Calculated properties

According to HSE06, Cs<sub>2</sub>PdC<sub>2</sub> [P-3m1] has a calculated E<sub>g</sub>^dir of 2.61 eV and a calculated energy gap including spin-orbit interaction of 2.49 eV.